DFT results

DFT-r2SCAN run on cubic nickel monoaluminide (space group Pm-3m), interstitial P (P_{i}) diffusion, P adjacent to 6 Ni and 3 Al at the highest saddle of the three-dimensional diffusion path, with host Al shifted out of lattice positions finished: minimum P-Ni distance = 2.05 angstrom, minimum P-Al distance = 2.13 angstrom, distance from P to the nearest ideal Al lattice site (vacant) = 1.17 angstrom, jump length λ of the phosphorus atom = 1.22 angstrom